compound	space group	theory	result	observed
rutile-type zirconium dioxide	-	HSE06	calculated band-gap energy 5.25 eV	ZrO2 (phase not stated): band gap = 5.8 eV (gate oxide)
GaVO3	#148	r2SCAN+U	shear modulus of elasticity 89 GPa; Young's modulus E 237 GPa	-
tetragonal gadolinium molybdate	-	r2SCAN	heat of formation -2.69 eV/atom	-
Sr5Cr2N7	#2	TASK	calculated TASK lowest direct band gap minus fundamental band gap 0.00 eV	-
Mg5ZnO6	#12	r2SCAN	ε∞ (r2SCAN) 3.23	-
Zr3GeC	#63	r2SCAN	bulk modulus 153 GPa	-
Cu2SiS3	#36	derived from AMSET without the carriers' screening of phonons (r2SCAN's bands fitted to HSE06's, with spin-orbit coupling), and from the phonons' Boltzmann equation (r2SCAN+rVV10)	dimensionless figure of merit at 600 K, optimized over hole concentration, with the phonon thermal conductivity scaled from 300 K 0.25	-
TaBSe	#164	r2SCAN+rVV10	magnetization M 0.00 μB per atom	-